| formula | space group | system | method | remark | specific surface energy [J/m^2] |
|---|---|---|---|---|---|
| LiGe2Br5 | Cm | (20-1) surface | r2SCAN+rVV10 | - | 0.16 |
| LiAgCo2O4(10-10) surface | #194 | no spin | r2SCAN+U | - | 1.51 |
| MgAlIrS4(013) surface | #74 | - | r2SCAN | may be polar | 0.98 |
| Zr6WRe2(010) surface | #63 | - | r2SCAN | - | 1.87 |
| cubic perovskite SrNbO3(211) surface | #221 | - | r2SCAN | - | 1.48 |
| α-niobium(IV) oxide(130) surface | #88 | - | r2SCAN+rVV10 | - | 1.51 |
| cristobalite-type phosphoryl nitride(001) surface | #24 | - | r2SCAN | - | 1.42 |
| Pb3ZnO4(110) surface | #198 | - | r2SCAN | - | 0.36 |
| Al2BiAs | I-42d | (211) surface | r2SCAN+rVV10 | - | 0.80 |
| Cs4KSiBiAs2(001) surface | #11 | - | r2SCAN | - | 0.14 |
| Ca2Mg(CO3)3(110) surface | #9 | - | r2SCAN | perhaps lowered by a distortion | 0.82 |
| argentic oxide(100) surface | #131 | - | r2SCAN | - | 0.66 |
| HfTi2Nb3(131) surface | #65 | - | PBEsol | - | 2.07 |
| Ba3Sb(40-1) surface | #12 | - | r2SCAN+rVV10 | perhaps lowered by a distortion | 0.46 |
| AgCuHgGeTe4(112) surface | #82 | - | r2SCAN | - | 0.34 |
| Ti4Be2C5(0001) surface | #164 | - | r2SCAN | - | 1.88 |
| Y2RhIrTe2(110) surface | #122 | - | r2SCAN+rVV10 | - | 1.19 |
| RaPtH3(11-2) surface | #15 | - | r2SCAN+rVV10 | - | 0.52 |
| Ni3Ga3Si4(321) surface | #229 | no spin | r2SCAN | - | 1.15 |
| MgSnSbAs | I212121 | (012) surface | r2SCAN | - | 0.56 |
| CuBe2(101) surface | #139 | - | r2SCAN | - | 2.21 |
| Ni2CrWO8(101) surface | #38 | - | r2SCAN | - | 0.59 |
| V4CAs3(10-13) surface | #194 | - | PBEsol | - | 1.92 |
| SrSmNiO4 | I4mm | (103) surface | r2SCAN | - | 1.41 |